At the r²SCAN level, Br1 N3 Pb1 (P2_1/m, monoclinic) shows a volume of 18.3 Å^3/atom.
At the r²SCAN level, CdAl4As2P2S (Pm) (+0.75% biaxial strain in the (001) plane) shows a volume of 22.5 Å^3/atom.
At the EAM (force field) level, Ni5 Pd2 Pt1 (Cmmm, orthorhombic) shows a volume of 12.3 Å^3/atom.
According to GGA-PBEsol, ordered Mg0.8Zn0.2Se (R-3m, rhombohedral) has a volume of 19.8 Å^3/atom.